DFT results

Pd<sub>4</sub>Au<sub>3</sub> (Immm, no. 71) by HSE06 (remark: doubtful: it includes the strain energy of another functional's geometry) => E<sub>f</sub> -0.11 eV atom⁻¹